We ran HSE06 on r2SCAN geometries on an In atom (bonded to 6 O; 3.56 Å from the defect) at an O vacancy holding one H (charge -1; as H on metal; the missing O was bonded to 2 In and 1 Ga; nearest metals Ga at 1.6 Å, In at 1.6 Å, In at 2.8 Å, Ga at 3.2 Å and Zn at 3.5 Å) in amorphous In-Ga-Zn oxide (In:Ga:Zn = 2:1:2) (remark: such values missed their lab check, which had only other elements; a learned potential made the glass; it may ionize in a larger cell; metals trap two of the electrons, and in HSE06 such forms are almost never as stable as charge +1) and found that its quadrupole coupling C_Q of ¹¹⁵In is 217 MHz. We ran r2SCAN with semicore states on an O atom (bonded to 3 In and 1 Ga at 2.02 to 2.32 Å) in non-crystalline In-Ga oxide of metal composition In:Ga = 1:2 (sample 5, generated by quenching, no defect introduced) (remark: such values missed their lab check; a learned potential made the glass; the sign means little, as η is near 1) and found that its quadrupole coupling C_Q of ¹⁷O is 2.05 MHz.